Calculated properties

Al3GaInSb5 in Imm2, no. 44 by PET-OMAD-S (machine-learned potential) → Hill shear modulus 26.18 GPa, Young's modulus (Voigt–Reuss–Hill average) 66.49 GPa, Poisson's ratio νH in the Hill approximation 0.270, Vickers hardness (empirical model) 3.953 GPa, longitudinal sound speed in the polycrystalline material 4.146 km s⁻¹, vt (polycrystal) 2.327 km s⁻¹
PtBaO3 in Cmcm, no. 63 by r²SCAN → Hill shear modulus 65.24 GPa, Young's modulus (Voigt–Reuss–Hill average) 171.5 GPa, Poisson's ratio νH in the Hill approximation 0.314, longitudinal sound speed in the polycrystalline material 5.123 km s⁻¹, vt (polycrystal) 2.667 km s⁻¹
FeBa2O3 in Immm, no. 71 by PET-OMat-S (machine-learned potential) → Hill shear modulus 36.53 GPa, Young's modulus (Voigt–Reuss–Hill average) 94.08 GPa, Poisson's ratio νH in the Hill approximation 0.288, longitudinal sound speed in the polycrystalline material 4.617 km s⁻¹, vt (polycrystal) 2.520 km s⁻¹, Debye temperature derived from elastic moduli 318.0 K
Y2SbTe in R3m, no. 160 by PET-MAD-S 1.6 (machine-learned potential) → Hill shear modulus 31.69 GPa, Young's modulus (Voigt–Reuss–Hill average) 80.50 GPa, elastic modulus C11 93.64 GPa, elastic modulus C12 33.75 GPa, elastic modulus C13 42.81 GPa, elastic modulus C33 101.4 GPa